Calculated properties

[r2SCAN on HSE06 geometries] IGZO (InGaZnO4) [P2/m, no. 10], O interstitial (O_i), Ga and Zn ordered in rows, charge +1, spin 1/2, about Cs symmetry, nucleus: In with 6 O at 2.14 to 2.26 Å, 5.71 Å from the atom with the most spin, mean of 2 alike (remark: the state is in doubt): quadrupole coupling eQVzz/h of ¹¹⁵In = 188 MHz, net spin on the atom (in its Voronoi cell) = 0.000 electrons
[rev-vdW-DF2] (CH3)3CNH/Mo(111): shortest bond from adsorbate N to surface Mo = 2.19 Å, longest C-C bond length within the adsorbate = 1.54 Å, C-N bond length within the adsorbate = 1.49 Å
[RPA+rSE@PBEsol//r2SCAN+rVV10] SiMe3Cl adsorbed on fluorinated monoclinic HfO2(001), with 7.6 bridging F per nm², molecularly adsorbed at 0.95 per nm² (remark: not checked against measurements; one of several forms of this termination; the surface is metastable, as it has a lower form; at best metastable, as a reacted form is lower in r2SCAN+rVV10): adsorption energy (negative if bound) = -0.81 eV
[r2SCAN+rVV10 on r2SCAN geometries] p(2×2)-reconstructed clean Si(100) with buckled dimers, one impact of a neutral 25 eV Ar atom, incident along the normal, aimed at a point 0.1 Å from the middle of the widest gap between the top atoms, on a line that passes 2.00 Å from Si 1.4 Å below the top and 0.10 Å from Si 2.7 Å below the top, slab at 0 K, at the moment of the greatest force on the projectile (remark: not checked against measurements; one trajectory, not a mean): potential energy (relative to the slab at rest and the projectile far away) = 13.29 eV
[rev-vdW-DF2] reaction Ru(C6H6)(chd)* → Ru(cyclo[CH2CHCHCHCHCH])(C6H6)* + H* on Ru(0001) precovered with 7.5 H per nm², 1.59 nm² cell, chd: 1,3-cyclohexadiene (remark: this method missed its lab check on clean surfaces' barriers; any barrier to entering the layer is left out): energy of the transition state relative to the gas-phase reactant = -0.37 eV
[a collision-limit estimate on ωB97M-V//PBE0-D3(BJ)] gas-phase reaction Cu(hfac)(vtms) → Cu(vtms) + hfac, hfac: hexafluoroacetylacetonato, vtms: vinyltrimethylsilane (remark: not checked against measurements): log10 of an upper bound on the high-pressure rate constant in s⁻¹ (200 °C) = -33.2, log10 of an upper bound on the high-pressure rate constant in s⁻¹ (300 °C) = -23.6, log10 of an upper bound on the high-pressure rate constant in s⁻¹ (400 °C) = -16.9
[ωB97M-V//ωB97X-D3(BJ)] gas-phase dissociative ionization e⁻ + SiCpMe → SiCp + CH3⁺ + 2 e⁻ (remark: not checked against measurements): thermochemical threshold energy at 0 K = 12.75 eV
[ωB97M-V//ωB97X-D3(BJ)] gas-phase dissociation CuCl(vtms)⁺ (rearranged) → CuCl⁺ + SiMe3(vinyl), vtms: vinyltrimethylsilane (remark: not checked against measurements; the double hybrid and the other functionals disagree): dissociation energy at 0 K = 3.01 eV